{"compound": "amorphous GeS2", "system": "one Ne atom", "method": "r2SCAN on r2SCAN+rVV10 geometries", "remark": "not checked against measurements; a learned potential made the glass; in some cells the top is approximate, as no saddle converged, or the barrier is only a lower bound for its path", "barrier to permeation (highest point of the easiest path through the glass, relative to the free gas, median over 5 cells) [eV]": 0.29}
{"compound": "amorphous LaAlO3", "system": "one N2 molecule, at one cell's bottleneck, centred 1.47 Å from the nearest atom of the undisturbed glass, closest contact N to O 2.46 Å", "method": "r2SCAN+rVV10", "remark": "not checked against measurements; a learned potential made the glass; bonds of the glass change; the gas only turns or shifts at the saddle; one of the path's saddles is unconfirmed, so the barrier may be too low; a lower path may be missing", "barrier to permeation (highest point of the easiest path through the glass, relative to the free gas) [eV]": 2.87, "barrier to diffusion (highest point of the easiest path through the glass, relative to the lowest site) [eV]": 2.29, "zero-point correction to the barrier to permeation [eV]": 0.05}
{"compound": "amorphous-phase In2O3", "system": "one H2 molecule, at one cell's bottleneck, in a ring of 3 In and 3 O atoms, centred 1.84 Å from the nearest atom of the undisturbed glass, closest contact H to O 1.87 Å", "method": "r2SCAN+rVV10", "remark": "not checked against measurements; a learned potential made the glass; for the intact gas, which may also react with the glass; a lower path may be missing", "barrier to permeation (highest point of the easiest path through the glass, relative to the free gas) [eV]": 2.12, "barrier to diffusion (highest point of the easiest path through the glass, relative to the lowest site) [eV]": 1.76, "zero-point correction to the barrier to permeation [eV]": 0.20}
{"compound": "amorphous ZrSiO4", "system": "one triplet O2 molecule, at one cell's bottleneck, in a ring of 3 Zr, 2 Si and 5 O atoms, centred 1.95 Å from the nearest atom of the undisturbed glass, closest contact O to O 2.35 Å", "method": "r2SCAN on r2SCAN+rVV10 geometries", "remark": "not checked against measurements; a learned potential made the glass; bonds of the glass change; the search can miss sites where the gas takes an electron or reacts", "barrier to permeation (highest point of the easiest path through the glass, relative to the free gas) [eV]": 1.91, "barrier to diffusion (highest point of the easiest path through the glass, relative to the lowest site) [eV]": 1.59}
{"compound": "hydrogenated amorphous silicon, with 10% H (modelled as H12Si108)", "system": "one Kr atom, at one cell's bottleneck, in a ring of 11 Si atoms, centred 1.74 Å from the nearest atom of the undisturbed glass, closest contact Kr to H 2.46 Å", "method": "PBE0-D3(BJ) on r2SCAN+rVV10 geometries", "remark": "not checked against measurements; a learned potential made the glass; bonds of the glass change", "barrier to permeation (highest point of the easiest path through the glass, relative to the free gas) [eV]": 4.50, "barrier to diffusion (highest point of the easiest path through the glass, relative to the lowest site) [eV]": 4.78}
{"compound": "amorphous-phase GeSe2", "system": "one HCl molecule", "method": "r2SCAN on r2SCAN+rVV10 geometries", "remark": "not checked against measurements; a learned potential made the glass; in some cells the gas only turns or shifts at the saddle, or the barrier is only a lower bound for its path, or a lower path may be missing, or the top is approximate, as no saddle converged, or one of the path's saddles is unconfirmed, so the barrier may be too low", "barrier to permeation (highest point of the easiest path through the glass, relative to the free gas, median over 5 cells) [eV]": 0.76}
{"compound": "hydrogenated amorphous silicon carbonitride (a-SiCN:H, 21 at.% H, Si46N32C26H28 cell)", "system": "one H2O molecule, at one cell's bottleneck, in a ring of 8 Si, 4 C and 4 N atoms, centred 1.68 Å from the nearest atom of the undisturbed glass, closest contact H to N 1.52 Å", "method": "r2SCAN+rVV10", "remark": "not checked against measurements; the glass is a bond-switching model; for the intact gas, which may also react with the glass", "barrier to permeation (highest point of the easiest path through the glass, relative to the free gas) [eV]": 0.62, "barrier to diffusion (highest point of the easiest path through the glass, relative to the lowest site) [eV]": 1.38, "zero-point correction to the barrier to permeation [eV]": 0.09}
{"compound": "amorphous-phase TiSi2O6", "system": "one N2 molecule, at one cell's bottleneck, in a ring of 2 Ti, 4 Si and 6 O atoms, centred 1.89 Å from the nearest atom of the undisturbed glass, closest contact N to O 2.52 Å", "method": "r2SCAN on r2SCAN+rVV10 geometries", "remark": "not checked against measurements; a learned potential made the glass", "barrier to permeation (highest point of the easiest path through the glass, relative to the free gas) [eV]": 1.33, "barrier to diffusion (highest point of the easiest path through the glass, relative to the lowest site) [eV]": 1.37}